DFT-PBEsol predicts that a neutral vacant In site (next to 12 Cu) in In₂Cu₅Ni (P4/mmm) (32-atom supercell) has a density of states within about 0.4 eV of the Fermi level of 0.402 states/eV per atom.
BEEF-vdW gives a neutral vacant Ga site in GaAg₃Sr (I4mm) (25-atom supercell) a density of states within about 0.4 eV of the Fermi level of 0.404 states/eV per atom.
rev-vdW-DF2 predicts that substitutional Ga on the In site (11-fold site) in In₄Ni₂Sc₃ (P6̄) (substituted fraction x = 1/12) has a density of states within about 0.4 eV of the Fermi level of 0.441 states/eV per atom.
hybrid DFT (HSE06) predicts that a neutral Sc vacancy (site 2 of 2) in MgSc2TaN4 (P2/m) (32-atom cell) has a density of states within about 0.4 eV of the Fermi level of 0.045 states/eV per atom.